crystal  case  theory  remark  log10 of net reaction events per site per second at 150 °C, disregarding competing reactions  log10 of net reaction events per site per second at 250 °C, disregarding competing reactions  log10 of net reaction events per site per second at 350 °C, disregarding competing reactions  log10 of net reaction events per site per second at 450 °C, disregarding competing reactions
a-SiO2 with a surface OH coverage of 4.1 per nm²  reaction O-H* + BuCHCH2 → O-(BuCHCH2·H)* (BuCHCH2 = 1-hexene), A = 1.45 nm², P = 10 Pa  transition-state theory on r2SCAN+rVV10  this method missed its lab check on sticking probabilities; a higher saddle may lie on the way; an unconfirmed saddle; an upper limit; from a constrained structure, not a true saddle; one patch of a glass that a learned potential made; the product can fall back, so it assumes a further step that takes 1 s; the slab has a lower form  -9.3  -7.6  -6.6  -7.1